Computed values

Calculations on Se1 Te2 (R3m, rhombohedral) (+2.4% equibiaxial strain in (0001)) with PET-OMAD-S+D3(BJ) (machine-learned potential) yield a total energy per atom referenced to zero strain of 3.874 meV/atom and an average in-plane stress (tensile positive) of 0.968 GPa.
With r2SCAN meta-GGA, we obtain for MgBeZn2Te4 (R3m) (-2.4% biaxial strain in the (10-10) plane) a total energy per atom referenced to zero strain of 9.562 meV/atom and an average in-plane stress (tensile positive) of -2.297 GPa.
Calculations on Br2 H1 K1 (R-3m, rhombohedral) (uniaxial ε_[1-100] = -3.6%, ε⊥ = 0) with DFT (PBEsol) yield a total energy per atom referenced to zero strain of 1.627 meV/atom and a σ (uniaxial, tension positive) of -0.405 GPa.
With PET-OMAD-S (machine-learned potential), we obtain for Ta1 W3 (Immm, orthorhombic) (biaxially strained by +2% in the (001) plane, cell otherwise fixed) a total energy per atom referenced to zero strain of 22.84 meV/atom and an average in-plane stress (tensile positive) of 10.90 GPa.
Calculations on NaLa2TaO6 (P21/c) (+2.25% shear strain between [010] and [100]) with r2SCAN+SOC yield a total energy per atom referenced to zero strain of 1.234 meV/atom and a shear stress σs of 1.265 GPa.
Calculations on Ca1 O6 V2 (C2/m, monoclinic) (-4.5% equibiaxial strain in (001)) with PET-MAD-S 1.6 (machine-learned potential) yield a total energy per atom referenced to zero strain of 15.34 meV/atom and an average in-plane stress (tensile positive) of -3.599 GPa.
With r2SCAN meta-GGA, we obtain for ordered MgSe0.5Te0.5 (R-3m, rhombohedral) (-1.6% equibiaxial strain in (0001)) a total energy per atom referenced to zero strain of 4.863 meV/atom and an average in-plane stress (tensile positive) of -2.127 GPa.
With r2SCAN+rVV10, we obtain for Sc2S3 (R-3c) (+1.6% biaxial strain in the (11-20) plane, other dimensions held) a total energy per atom referenced to zero strain of 6.592 meV/atom and an average in-plane stress (tensile positive) of 3.044 GPa.
With optB86b-vdW, we obtain for Ge1 I1 K1 O6 (P312, trigonal) (uniaxial ε_[1-100] = +2.4%, ε⊥ = 0) a total energy per atom referenced to zero strain of 4.404 meV/atom and a σ (uniaxial, tension positive) of 4.253 GPa.
With DFT (PBEsol), we obtain for ZnGeN2 (I-42d) (+0.5% biaxial strain in the (001) plane) a total energy per atom referenced to zero strain of 0.282 meV/atom and an average in-plane stress (tensile positive) of 1.139 GPa.
With DFT (PBEsol), we obtain for Cd1 Ga4 P4 Se1 (R3m, rhombohedral) ([1-100], [11-20] shear strain component = +5.4%) a total energy per atom referenced to zero strain of 9.047 meV/atom and a shear stress σs of 2.503 GPa.
Calculations on scheelite-type BaMoO4 (I4_1/a, tetragonal) (biaxially strained by +1.5% in the (001) plane, cell otherwise fixed) with DFT (PBEsol) yield a total energy per atom referenced to zero strain of 3.342 meV/atom and an average in-plane stress (tensile positive) of 2.091 GPa.
Calculations on Hf4SnPbAs6 (I-42m) (+0.8% biaxial strain in the (100) plane) with DFT (PBEsol) yield a total energy per atom referenced to zero strain of 2.159 meV/atom and an average in-plane stress (tensile positive) of 2.095 GPa.
Calculations on ordered Ga0.75Al0.25P (P-4m2, tetragonal) (-1.5% equibiaxial strain in (001)) with DFT (PBEsol) yield a total energy per atom referenced to zero strain of 4.294 meV/atom and an average in-plane stress (tensile positive) of -2.167 GPa.
With r2SCAN meta-GGA, we obtain for ordered Cd0.6Hg0.4S (R3m, rhombohedral) (uniaxial ε_[0001] = -3%, ε⊥ = 0) a total energy per atom referenced to zero strain of 6.620 meV/atom and a σ (uniaxial, tension positive) of -2.768 GPa.
With DFT (PBEsol), we obtain for Ge1 Hf2 N4 (I-42d, tetragonal) (uniaxially strained by +1.2% along [001]) a total energy per atom referenced to zero strain of 1.342 meV/atom and a σ (uniaxial, tension positive) of 2.821 GPa.